arsenic triselenide (#12), chromium interstitial; r2SCAN+rVV10; nearest-neighbour Cr–Se distance, charge state +3: 2.54 angstrom; nearest-neighbour Cr–Se distance, charge state +2: 2.57 angstrom; nearest-neighbour Cr–As distance, charge state -1: 2.44 angstrom
gaseous CH2Cl2, name: dichloromethane; ωB97M-V//ωB97X-D3(BJ) (remark: not checked against measurements); adiabatic electron affinity (optimised anion fragmented but still loosely held together): 0.59 eV
reaction IrCl(CO)3(g) → Ir(s) + 3/2 C(s) + 3/2 CO2(g) + 1/2 Cl2(g); optB88-vdW//rev-vdW-DF2 (remark: this method missed its lab check, putting depositions too far uphill); reaction energy from total electronic energies: -0.83 eV; reaction free energy at 200 °C with each gas at 1 bar: -1.08 eV; reaction free energy at 300 °C with each gas at 1 bar: -1.13 eV; reaction free energy at 400 °C with each gas at 1 bar: -1.18 eV
coherently strained Pt on W(110); rev-vdW-DF2 (remark: the same calculation in r2SCAN+rVV10 missed its lab check on wetting); energy per atom to add ML 1, referenced to strain-free bulk metal (negative if wetting): -1.03 eV; differential formation energy per atom of monolayer 2 (reference: unstrained bulk metal): 0.03 eV; differential formation energy per atom of monolayer 3 (reference: unstrained bulk metal): 0.19 eV; change in surface energy on adding the first monolayer, relative to the bulk metal: -2.31 J m-2; overlayer-to-subsurface energy difference per atom, E_sub − E_surf, for the first ML capped by one substrate layer: 0.96 eV
amorphous InGaZnO4 generated with a cooling rate of 3 K/ps, O atom (neighbours Ga at 1.87 Å (which has 4 O), Zn at 2.12 Å (5 O), In at 2.19 Å (5 O), In at 2.33 Å (5 O); 2.49 Å from the defect) at interstitial H (charge -1; as H on metal; nearest metals In at 1.9 Å, In at 2.0 Å, Ga at 2.7 Å, Ga at 2.8 Å and Zn at 3.0 Å); LAK on r2SCAN geometries (remark: such values missed their lab check; a learned potential made the glass; usually not the lowest form at this charge; the sign means little, as η is near 1); C_Q(¹⁷O): -3.03 MHz; η (EFG): 0.99
bixbyite In2O3 (Ia-3), Ge on In's site next to interstitial F, charge +1, spin 1/2, on the In site with 6 O at a mean 2.18 Å, about C1 symmetry, nucleus: In with 1 F at 2.14 Å and 6 O at 2.14 to 2.29 Å, 2.29 Å from the atom with the most spin; HSE06 hybrid DFT (remark: a lower, rearranged state exists; the isotropic part lacks core polarization); A_iso(¹¹⁵In): -32.9 MHz; anisotropic ¹¹⁵In hyperfine interaction constant b (A∥ = a + 2b): -0.91 MHz
the reaction SiClF2* → SiClF* + F* on Ni/Si-terminated NiSi(111); rev-vdW-DF2 (remark: this method missed its lab check); ETS − EIS, with the adsorbed reactant as initial state: 0.65 eV
an isolated pair of neutral As and Tl atoms, lowest electronic state found, head-on collision, by centre-of-mass energy; scalar-relativistic CCSD(T) (remark: not checked against measurements; lacks spin-orbit coupling, which matters here); minimum internuclear distance at a collision energy of 1 eV: 2.029 angstrom; minimum internuclear distance at a collision energy of 3 eV: 1.891 angstrom; minimum internuclear distance at a collision energy of 10 eV: 1.673 angstrom; minimum internuclear distance at a collision energy of 30 eV: 1.440 angstrom; minimum internuclear distance at a collision energy of 100 eV: 1.172 angstrom
C6H6_ads on iridium (111); detailed balance with unit sticking on optB88-vdW//rev-vdW-DF2 (remark: the same calculation in rev-vdW-DF2 missed its lab check on binding energies); common logarithm of the desorption rate coefficient k_des in s⁻¹ at 200 °C: -3.4; common logarithm of the desorption rate coefficient k_des in s⁻¹ at 300 °C: 0.3; common logarithm of the desorption rate coefficient k_des in s⁻¹ at 400 °C: 2.9
conversion of AlI* + H* to Al* + HI* over the molybdenum (321) surface; RPBE//rev-vdW-DF2 (remark: no saddle, and the path may rise further; the top lies below the separated reactants or products); energy of the highest point on the proposed path relative to the reactants adsorbed separately: 1.88 eV
monoclinic zirconia, oxygen vacancy defect adjacent to a chlorine-for-oxygen substitution, charge -2, spin 1/2, on the O site with 4 Zr at a mean 2.21 Å and the O site with 3 Zr at a mean 2.09 Å, about C1 symmetry, nucleus: Zr with 7 O at 2.06 to 2.25 Å, 3.44 Å from the atom with the most spin; PBEsol on HSE06 geometries (remark: hardly checked against measurements for such a metal; much of the isotropic part may be the PAW potential's error; the isotropic part is numerically unsure by about 3 MHz; the orbital term is left out, and may be large; the isotropic part lacks core polarization); ⁹¹Zr Fermi contact term A_iso: -4.92 MHz
Chevrel-phase TlMo6S8, r2SCAN structure; LAK; ρλ along the a axis at constant λ: 39.7 ×10⁻¹⁶ Ω m²; ρλ along the c axis at constant λ: 39.9 ×10⁻¹⁶ Ω m²; resistivity-mean free path product ρλ in the constant-λ approximation (from the orientationally averaged conductivity): 39.8 ×10⁻¹⁶ Ω m²
amorphous HfO2 with 6.7 OH/nm², inhibitor layer of trimethoxy(propyl)silane (bound by Si(nPr)(OMe)3 + H* → SiC5H13O2* + CH4O), 1.19 nm² cell; rev-vdW-DF2//r2SCAN+rVV10 (remark: r2SCAN+rVV10 missed its lab check on layers' densities and losses; one patch of a glass that a learned potential made); θ_sat, until sites run out or further molecules gain over 0.6 eV less than the first: 2.5 molecules per nm²
silylation channel of the gas-phase AlH(CH3)2 + SiH4 reaction leading to AlH(SiH3)(CH3) + CH4; transition-state theory with Eckart tunneling on ωB97M-V//ωB97X-D3(BJ) (remark: not checked against measurements); common logarithm of the limiting high-pressure reaction probability per collision at 100 °C: -22.5; common logarithm of the limiting high-pressure reaction probability per collision at 200 °C: -18.6; common logarithm of the limiting high-pressure reaction probability per collision at 300 °C: -16.0; common logarithm of the limiting high-pressure reaction probability per collision at 400 °C: -14.1
alpha-quartz SiO2 (P3221), P on Si's site next to interstitial H, charge -1, spin 1/2, about C1 symmetry, nucleus: Si with 4 O at 1.59 to 1.63 Å, 2.96 Å from the atom with the most spin; r2SCAN on HSE06 geometries (remark: this charge is never the stable one; the isotropic part lacks core polarization); ²⁹Si isotropic hyperfine coupling constant: 6.33 MHz; axial spin-dipolar term b of the ²⁹Si A-tensor (A∥ = a_iso + 2b): -0.51 MHz
Si-doped In2O3 (Ia-3, 6.25% of In sites substituted, 1.9×10²¹ cm⁻³), periodic array of neutral dopants, site beside 6 O, at the undoped r2SCAN lattice, site symmetry -3, no spin-orbit coupling; HSE06 on r2SCAN geometries (remark: not checked against measurements; another form is close in energy, and other methods may prefer it); doped-to-undoped band velocity ratio at the Fermi surface, corrected for supercell band folding: 1; Fermi-surface spectral weight of the unfolded band: 93 %; Si contribution to the band at the Fermi level: 1.3 %; fraction of the band on the replaced host atom prior to doping, at the Fermi surface: 3.4 %
isolated TiO2(101) slab of 4 cation layers cleaved from bulk anatase (I41/amd), 2×1 cell, with 2 × (O replaced by NH) on each face per 39 Å² cell; one-shot HSE06 on r2SCAN+rVV10 orbitals and geometries (remark: not checked against measurements; sensitive to the arrangement of H; one-shot gaps come out too wide in this compound; the k-mesh can miss a band edge); electron affinity measured from the bulk EC to the mean of the two surface vacuum levels: 3.08 eV
wurtzite GaN with La on 8.33% of the cation sites, (0001) film at -2% biaxial strain, one quasi-random Ga44La4N48 cell; r2SCAN meta-GGA (remark: not checked against measurements); static dielectric tensor component ε11 = ε22 at constant strain (3 ∥ c): 10.71; κ33 (static, fixed strain): 12.30
4-atom W cluster on clean beta-phase Si3N4(0001), lowest form found, unreacted with the surface; rev-vdW-DF2 (remark: the same calculation in r2SCAN+rVV10 missed its lab check; rests on an intact structure that is metastable against reacting with the surface; the surface is metastable, as it has a lower form); fragmentation energy into adsorbed clusters of 2 and 2 atoms: -0.44 eV
CH3OH adsorbed on Mo/N-terminated β-Mo2N(001); detailed balance with unit sticking on optB88-vdW//rev-vdW-DF2 (remark: the same calculation in rev-vdW-DF2 missed its lab check on binding energies); common logarithm of the desorption rate coefficient k_des in s⁻¹ at 200 °C: 6.0; common logarithm of the desorption rate coefficient k_des in s⁻¹ at 300 °C: 7.7; common logarithm of the desorption rate coefficient k_des in s⁻¹ at 400 °C: 8.9
diamond cubic Si (Fd-3m), Mn on Si's site, net spin 3 μB at charge 0 and 4 μB at charge -1; HSE06 hybrid DFT (remark: may be a broken-symmetry spin state); generalized coordinate change ΔQ, charge states 0/-1: 1.54 amu^½ Å; maximum atomic displacement between charge states 0 and -1: 0.09 angstrom
Mg2Ni3P (#166), r2SCAN structure; HSE06 + Boltzmann transport with a constant mean free path (remark: the same calculation in r2SCAN missed its lab check; so anisotropic that a polycrystal's value can lie far from the mean); initial slope dρ_H/dB of the ordinary Hall resistivity for B ∥ a at 295 K (negative if electron-like): -1.81 ×10⁻¹⁰ m³/C; low-field ordinary Hall coeff. (295 K, B ∥ c, n-type negative): -2.87 ×10⁻¹⁰ m³/C; ordinary RH at 295 K (low-field limit, directional average, negative if electron-like): -2.16 ×10⁻¹⁰ m³/C
otherwise clean Si(001)-2×1, with one Sn atom just under the site, reaction Cl* + H* → HCl(g) (recombinative desorption) at the two atoms of one dimer (Si-Cl and Si-H), 2.36 nm² cell; transition-state theory on RPBE//r2SCAN+rVV10 (remark: r2SCAN+rVV10 missed its lab check on barriers; the products lie above the transition state; the saddle may be that of another motion); decadic logarithm of the kinetic constant for passing over the barrier, k in s⁻¹, at 400 °C: -2.9; decadic logarithm of the kinetic constant for passing over the barrier, k in s⁻¹, at 600 °C: 1.2; decadic logarithm of the kinetic constant for passing over the barrier, k in s⁻¹, at 800 °C: 3.7; decadic logarithm of the kinetic constant for passing over the barrier, k in s⁻¹, at 1000 °C: 5.4
gas-phase silylation Mo(CH2CHCH2)Cp(CO)2 + Si2H6 → Mo(SiH3)Cp(CO)2 + SiH3CH2CHCH2; transition-state theory with Eckart tunneling on ωB97M-V//ωB97X-D3(BJ) (remark: not checked against measurements); common logarithm of the limiting high-pressure reaction probability per collision at 100 °C: -32.3; common logarithm of the limiting high-pressure reaction probability per collision at 200 °C: -26.8; common logarithm of the limiting high-pressure reaction probability per collision at 300 °C: -23.2; common logarithm of the limiting high-pressure reaction probability per collision at 400 °C: -20.6
HNCO on hydroxylated α-Al2O3(0001) with 15.3 bridging OH per nm², coverage 0.73 per nm², intact; HSE06-D3//r2SCAN+rVV10 (remark: not checked against measurements); ΔE_ads (negative means binding): -0.69 eV
bare Pt(111), one impact of a neutral 6.8 eV Xe atom, incident at 45° from the normal, on a line that passes 1.37 Å from Pt at the top and 0.74 Å from Pt at the top, slab at 0 K; r2SCAN molecular dynamics (remark: one trajectory, not a mean); kinetic energy of the retained atoms at the end of the 429 fs run: 0.92 eV; final potential energy gain after 429 fs: 1.13 eV; energy dissipated by the damping representing the surrounding solid by the end of the 429 fs run: 0.62 eV
amorphous In-Ga-Zn oxide (In:Ga:Zn = 1:1:2), Ga atom (bonded to 4 O at 1.85 to 1.87 Å), defect-free, quenched sample 3; LAK on r2SCAN geometries (remark: such values missed their lab check; a learned potential made the glass); C_Q(⁷¹Ga): -6.9 MHz
unmodified copper (111), ordered monolayer of the amine C8H19N (R-NH2 → RNH2*, R = octyl), 3.64 molecules per nm², 1 per cell; r2SCAN+rVV10 on rev-vdW-DF2 geometries (remark: not checked against measurements); per-molecule reaction energy ΔEr (from the uncoated surface and gaseous reactant, ΔEr < 0 favorable): -1.40 eV; bare-substrate work function: 4.95 eV
indium arsenide, iron-for-indium substitution, neutral, 5 unpaired electrons; DFT (PBEsol); d_Fe–As (4 nearest As): 2.41 angstrom
Si-Ge cleavage by aqueous HO2⁻ (O-O bond preserved) in a SiH2(GeH3)-GeH3 cluster representing SiGe, 3 further explicit waters, etchant at 1 mol/L, associative path; ωB97M-V/SMD//B3LYP-D4 (remark: this method missed its lab check; no saddle was found, so a constrained structure stands in for it); relative free energy of TS2 at 25 °C (Si-Ge cleavage, separated reactants taken as zero): 35.0 kJ/mol
gas-phase dissociation SnMe(OH)3⁻ → Sn(OH)3 + CH3⁻; ωB97M-V//ωB97X-D3(BJ) (remark: not checked against measurements); fragmentation energy at 0 K: 3.32 eV
short-circuited Pt(001)/PbTiO3(001)/Pt(001) capacitor with a tetragonal P4mm film, 17 cation planes thick, ending in TiO2, fcc Pt strained to fit the film, abrupt single-domain model, with Nb in place of all the outermost cations at its top interface, polarized away from the top interface, at the interface that the polarization points toward; r2SCAN+rVV10 (remark: not checked against measurements); areal number density of film Ti to electrode Pt contacts: 26.6 per nm²; shortest Ti(film)–Pt(electrode) distance: 2.84 angstrom; average Ti(film)–Pt(electrode) bond length: 2.84 angstrom